crystal; symmetry; system; method; remark; result
MoNbAs3; C2/m; neutral Mo-on-Nb antisite, 30-atom cell; r2SCAN; -; "mean outward displacement of first-shell atoms from the defect site -0.033 Å; largest displacement magnitude among host-lattice atoms 0.058 Å"
stannite-type Cu2HgSiTe4; -; Mo substitutional on Hg, 1 of 4 replaced; r2SCAN; doubtful: the run may have ended in a false, metastable or unconverged electronic or spin state; "cell parameter a 6.139 Å; lattice parameter c 11.80 Å; average of the 4 shortest interatomic distances from the doping site 2.660 Å; relative change in mean atomic volume -0.814 %"
delafossite PdCoO2; -; Nb substitutional on Co, 1 of 7 replaced; r2SCAN; -; "cell parameter a 2.854 Å; lattice parameter c 18.12 Å; average of the 6 shortest interatomic distances from the doping site 2.004 Å; relative change in mean atomic volume 4.173 %"
Tl2CdGeS4; I-42m; (001) surface, 9.7 Å film; HSE06; -; calculated band gap 0.2 eV
KCu2TaSe4; Pm; neutral K vacancy, 32-atom cell, from the pure elements; HSE06; doubtful: it includes the strain energy of another functional's geometry; defect formation enthalpy ΔH_f 3.4 eV
Sr-Ag-Al compound SrAg3Al2; Cmcm, No. 63; neutral vacant Ag site (8-fold site), vs. pure elements, 24 atoms/cell; PET-MAD-S 1.6 (machine-learned potential); -; defect formation enthalpy ΔH_f 0.9 eV
Pb4SnS4Se; I4mm, No. 107; -; HSE06; -; "cell parameter a 4.237 Å; lattice parameter c 30.23 Å; mass per unit volume 7.066 g cm⁻³; mean nearest-neighbour (NN) spacing 2.834 Å; mean nearest-neighbour (NN) distance of selenium for a coordination number of 6 3.049 Å"
L21 MnCu2Al; -; (110) surface, thickness t = 4.1 Å; r2SCAN+SOC; doubtful; workfunction 4.5 eV
titanium ruthenium silicide Ti6RuSi11; P1, No. 1; distant pair; PBEsol; -; "density of states N(E) averaged over approximately E_F ± 0.4 eV 0.491 states/eV per atom; energy of the pair relative to the two isolated defects -0.241 eV"
Sn7Ge6Si3; Pm, No. 6; In substitutional on Sn (site 1 of 7), 1 of 14 replaced; HSE06; -; substitutional energy 0.2 eV
hafnium titanium tantalum nitride Hf2TiTaN; P4/mmm, No. 123; Zr substitutional on Hf, 1 of 12 replaced; HSE06; -; substitutional energy 0.0 eV
TiNb3CN3; Pm-3m; S substituting for C, 1 in 4; PBEsol; -; substitutional energy 1.3 eV
Nb-V-Pd compound Nb2VPd9; P4/mmm, No. 123; -; r2SCAN; -; "cell parameter a 3.939 Å; lattice parameter c 11.75 Å"
YNi2Sb2; P4/nmm; (100) surface, 6.5 Å film; PBEsol; -; workfunction 4.2 eV
Ta-Ni compound TaNi5; Cmmm, No. 65; (100) surface, thickness t = 3.6 Å; vdW-DF3-opt1; -; density of states N(E) averaged over approximately E_F ± 0.2 eV 1.063 states/eV per atom
calcium platinum boride CaPt3B; P-6m2, No. 187; neutral vacant Pt site, vs. pure elements, 30 atoms/cell; HSE06; doubtful: it includes the strain energy of another functional's geometry; defect formation enthalpy ΔH_f 2.5 eV